TPSS gives wurtzite AlAs (space group P6_3mc) a lowest optical phonon at the zone centre (negative if imaginary) of 70.26 cm⁻¹.
DFT (LDA) gives PtS2 (space group P-3m1) (+1.6% biaxial strain in (0001), no Poisson relaxation) a lowest optical phonon at the zone centre (negative if imaginary) of 287.4 cm⁻¹.
DFT-PBEsol gives AlIn2As3 (space group I-4m2) a lowest optical phonon at the zone centre (negative if imaginary) of 46.68 cm⁻¹.
RPBE predicts that Ga3PSb2 (space group I-4m2) has a lowest optical phonon at the zone centre (negative if imaginary) of 49.44 cm⁻¹.
SevenNet-l3i5 (machine-learned potential) predicts that AlTlSiO4 (space group P6_3) has a lowest optical phonon at the zone centre (negative if imaginary) of 32.82 cm⁻¹.
GFN1-xTB (tight binding) predicts that zinc-blende GaAs (space group F-43m) (+1.5% biaxial strain in (110), no Poisson relaxation) has a lowest optical phonon at the zone centre (negative if imaginary) of 198.6 cm⁻¹.
PET-MAD-S 1.6 (machine-learned potential) predicts that trigonal Te (under uniaxial strain of +3.6% in the [0001] direction, other dimensions fixed) has a lowest optical phonon at the zone centre (negative if imaginary) of 76.03 cm⁻¹.
PET-OMat-S (machine-learned potential) predicts that Zn2HgCdS4 (space group P3m1) has a lowest optical phonon at the zone centre (negative if imaginary) of 28.96 cm⁻¹.